Calculated properties

Ta4Ru3RhGa2Al2 in Imm2, orthorhombic by SevenNet-l3i5 (machine-learned potential) (remark: doubtful: the cell and its end members may not have kept one structure) -> mixing energy relative to Ta2Rh2GaAl and Ta2Ru2GaAl in the P-6m2 structure -17.09 meV per atom